Calculated properties

HSE03 predicts that a (110)-oriented surface of orthorhombic Hf4Sc3Zr4 (Immm) (film thickness 7.7 Å) has a density of states within about 0.2 eV of the Fermi level of 1.316 states/eV per atom.

r2SCAN meta-GGA predicts that Pt4Pd5Zn (Pmmm) has a density of states within about 0.2 eV of the Fermi level of 1.349 states/eV per atom.

DFT-LDA predicts that a sheet of Ta5S8 (C2/m) (2 layers) (remark: doubtful) has a density of states within about 0.2 eV of the Fermi level of 0.314 states/eV per atom.

rMS-RPBEl gives a (110)-oriented surface of tetragonal MoTa2 (I4/mmm) (film thickness 11.3 Å) a density of states within about 0.2 eV of the Fermi level of 0.873 states/eV per atom.

r2SCAN meta-GGA predicts that a (110)-oriented surface of B2 AlPt (film thickness 6.5 Å) has a density of states within about 0.2 eV of the Fermi level of 0.398 states/eV per atom.

DFT-LDA gives the (110) surface of Ag5Zn2Ga4 (C2/m) (9.0 Å film) a density of states within about 0.2 eV of the Fermi level of 0.303 states/eV per atom.

r2SCAN meta-GGA predicts that the (001) surface of Fe2Co (Fmmm) (5.9 Å film) has a density of states within about 0.2 eV of the Fermi level of 0.646 states/eV per atom, a spin polarisation near the Fermi level of -60.35 % and a largest spin moment on one atom of 2.855 μB.

DFT (PBEsol) gives a (11-20) slab of AuBaSn (~12 Å thick, outermost Sn replaced by Ge) a density of states within about 0.2 eV of the Fermi level of 0.635 states/eV per atom.

r2SCAN meta-GGA predicts that a (110)-oriented surface of tetragonal HfMgPdZr (P4mm) (film thickness 13.8 Å) has a density of states within about 0.2 eV of the Fermi level of 0.762 states/eV per atom.

HSE06 hybrid DFT gives the (110) surface of Mn3Fe3Ni4 (P4/mmm) (6.9 Å film) a density of states within about 0.2 eV of the Fermi level of 0.286 states/eV per atom, a spin polarisation near the Fermi level of -17.26 % and a largest spin moment on one atom of 4.277 μB.

r2SCAN+rVV10 predicts that a (10-10)-oriented surface of hexagonal Al3RhSc3Si2 (P-62m) (film thickness 11.4 Å) has a density of states within about 0.2 eV of the Fermi level of 0.400 states/eV per atom.

r2SCAN meta-GGA predicts that tetragonal FeSi2Ti2 (P4/mbm) has a density of states within about 0.2 eV of the Fermi level of 0.442 states/eV per atom, a spin polarisation near the Fermi level of -19.19 % and a largest spin moment on one atom of 2.303 μB.

r2SCAN meta-GGA gives a (11-20)-oriented surface of rhombohedral Ag2AuGaLa4 (R-3m) (film thickness 7.9 Å) a density of states within about 0.2 eV of the Fermi level of 0.920 states/eV per atom.

r2SCAN meta-GGA predicts that hexagonal CuGaMn (P-6m2) has a density of states within about 0.2 eV of the Fermi level of 0.468 states/eV per atom, a mean Fermi velocity of 5.604 10⁵ m/s, a spin polarisation near the Fermi level of -51.50 % and a largest spin moment on one atom of 3.598 μB.

r2SCAN+SOC predicts that a (100)-oriented surface of orthorhombic BNU (Cmcm) (film thickness 5.3 Å) has a density of states within about 0.2 eV of the Fermi level of 1.729 states/eV per atom.

r2SCAN+SOC gives SrPt2ZnGe (I-4m2) a density of states within about 0.2 eV of the Fermi level of 0.500 states/eV per atom.

BEEF-vdW gives the (010) surface of Mg2Pt3Pd8 (P-1) (17.7 Å film) a density of states within about 0.2 eV of the Fermi level of 1.268 states/eV per atom.

DFT (PBEsol) gives trigonal Al2DySi2 (P-3m1) (remark: not the ground state) a density of states within about 0.2 eV of the Fermi level of 1.464 states/eV per atom, a spin polarisation near the Fermi level of -86.40 % and a largest spin moment on one atom of 4.627 μB.

optB88-vdW predicts that a (001)-oriented surface of tetragonal As2Ta (I4/mmm) (film thickness 8.5 Å) has a density of states within about 0.2 eV of the Fermi level of 0.524 states/eV per atom.

optPBE-vdW gives the (101) surface of Fe4Co3 (I4/mmm) (8.3 Å film) a density of states within about 0.2 eV of the Fermi level of 0.809 states/eV per atom, a spin polarisation near the Fermi level of -62.45 % and a largest spin moment on one atom of 2.940 μB.

r2SCAN meta-GGA gives a (110)-oriented surface of L21 GaNi2V (film thickness 6.1 Å) a density of states within about 0.2 eV of the Fermi level of 1.086 states/eV per atom.

DFT (PBEsol) gives a (001) slab of Cu3Ni (~13 Å slab cut parallel to {10-10} of the hexagonal parent structure, with Fe occupying the outermost Cu sites) a density of states within about 0.2 eV of the Fermi level of 0.620 states/eV per atom, a spin polarisation near the Fermi level of -39.89 % and a largest spin moment on one atom of 2.868 μB.

v2-sregTM predicts that a (101)-oriented surface of tetragonal Cr8Mo (I4/mmm) (film thickness 10.8 Å) has a density of states within about 0.2 eV of the Fermi level of 0.935 states/eV per atom.

DFT-LDA predicts that a (11-20)-oriented surface of rhombohedral Ba2Rh2Zn (R-3m) (film thickness 8.9 Å) has a density of states within about 0.2 eV of the Fermi level of 0.723 states/eV per atom.

HSE06 hybrid DFT predicts that a (110)-oriented surface of cubic CrMnV2 (Fm-3m) (film thickness 8.1 Å) has a density of states within about 0.2 eV of the Fermi level of 0.618 states/eV per atom.

HSE06 hybrid DFT predicts that a (110)-oriented surface of tetragonal MgZr (P4/nmm) (film thickness 10.8 Å) has a density of states within about 0.2 eV of the Fermi level of 0.847 states/eV per atom.

r2SCAN meta-GGA predicts that a (001)-oriented surface of cubic PdSe2 (film thickness 12.5 Å) (remark: doubtful) has a density of states within about 0.2 eV of the Fermi level of 0.456 states/eV per atom.

HSE06 hybrid DFT gives a (10-11)-oriented surface of rhombohedral Al2HfSc4 (R-3m) (film thickness 12.3 Å) a density of states within about 0.2 eV of the Fermi level of 0.703 states/eV per atom.

DFT (PBEsol) predicts that a (110)-oriented surface of cubic AuCuGaSc (F-43m) (film thickness 8.9 Å) has a density of states within about 0.2 eV of the Fermi level of 0.470 states/eV per atom.

SG4 gives a (001) slab of CZnZr2 (~9 Å thick, indexed on the ordered crystal's axes) a density of states within about 0.2 eV of the Fermi level of 0.657 states/eV per atom.

DFT-LDA predicts that a (110)-oriented surface of tetragonal GaInLaY (P4mm) (film thickness 13.0 Å) has a density of states within about 0.2 eV of the Fermi level of 0.776 states/eV per atom.

HSE06 hybrid DFT gives a (101)-oriented surface of tetragonal Ag2Ca3Zn (P4/mmm) (film thickness 10.3 Å) a density of states within about 0.2 eV of the Fermi level of 0.560 states/eV per atom.